DFT results

Task: estimate the MACE-MPA-0+D3(BJ) (machine-learned potential) result for HfIn₂Pd₄Sb₂Ti₃ (space group C2, No. 5).
Answer: volume 20 Å³/atom

Task: estimate the r²SCAN result for a Fe atom occupying a vanadium lattice site in alpha-copper(II) orthovanadate (space group P1̄, No. 2) (1/4 substitution).
Answer: lattice constant a 5.070 Å, lattice constant b 5.373 Å, lattice constant c 6.457 Å, mean distance from the doped site to its 4 nearest neighbours 1.689 Å and change in volume per atom -1.537 %